an N dangling bond (backed by three Ga) with S in place of the N near the interface of SiO2 on the polar faces of Al0.25Ga0.75N, 1.1 Å into the Al0.25Ga0.75N from interface 2, the N face, (000-1), of Al0.25Ga0.75N against SiO2 | r2SCAN (remark: one site in one model; shallow levels aren't counted; the carrier is trapped on other atoms nearby) | thermodynamically stable charge state for EF at the Al₀.₂₅Ga₀.₇₅N valence band maximum 1 e | most stable defect charge when the Fermi energy is at the bottom of the Al₀.₂₅Ga₀.₇₅N conduction band 0.00 e